Calculated properties

## SnGe2Si5 (R-3m), temperature: 300
Boltzmann equation in the hybrid HSE06 results
remark: k-mesh untested
ratio of the largest to the smallest principal lattice thermal conductivity at 300 K calculated with the HSE06 hybrid functional: 2.6

## InV₂O₆ (P-1)
Boltzmann equation in the hybrid HSE06 results
remark: without scattering by spins
ratio of the largest to the smallest principal lattice thermal conductivity at 300 K calculated with the HSE06 hybrid functional: 1.9
HSE06 lattice thermal conductivity along the least conductive direction at 300 K: 2.67 W/(m K)

## CaV₂O₅ (Pmmn)
Boltzmann equation in the hybrid HSE06 results
remark: without scattering by spins
ratio of the largest to the smallest principal lattice thermal conductivity at 300 K calculated with the HSE06 hybrid functional: 1.9
HSE06 lattice thermal conductivity along the least conductive direction at 300 K: 3.61 W/(m K)
HSE06-BTE ⟨κl⟩ at 300 K: 5.49 W/(m K)

## Ca₃Ta₂Nb₄O₁₂ (Pmc2₁)
Boltzmann equation in the hybrid HSE06 results
remark: without scattering by electrons; metallic, and in good metals electrons carry most of the heat; the lattice part leaves out scattering by electrons, so may be too high
ratio of the largest to the smallest principal lattice thermal conductivity at 300 K calculated with the HSE06 hybrid functional: 2.2
HSE06 lattice thermal conductivity along the least conductive direction at 300 K: 1.16 W/(m K)
HSE06-BTE ⟨κl⟩ at 300 K: 2.03 W/(m K)

## GdBiV₂O₈ (I-4m2)
Boltzmann equation in the hybrid HSE06 results
remark: without scattering by spins
ratio of the largest to the smallest principal lattice thermal conductivity at 300 K calculated with the HSE06 hybrid functional: 1.6
HSE06 lattice thermal conductivity along the least conductive direction at 300 K: 2.01 W/(m K)
HSE06-BTE ⟨κl⟩ at 300 K: 2.41 W/(m K)

## CaHf6TiCo6PtSb7As (R3m)
Boltzmann equation in the hybrid HSE06 results
remark: k-mesh untested
ratio of the largest to the smallest principal lattice thermal conductivity at 300 K calculated with the HSE06 hybrid functional: 5.4
HSE06 lattice thermal conductivity along the least conductive direction at 300 K: 1.33 W/(m K)
HSE06-BTE ⟨κl⟩ at 300 K: 5.28 W/(m K)

## Ho₃OsO₇ (C222₁)
Boltzmann equation in the hybrid HSE06 results
remark: without scattering by spins
ratio of the largest to the smallest principal lattice thermal conductivity at 300 K calculated with the HSE06 hybrid functional: 1.6
HSE06 lattice thermal conductivity along the least conductive direction at 300 K: 1.99 W/(m K)
HSE06-BTE ⟨κl⟩ at 300 K: 2.38 W/(m K)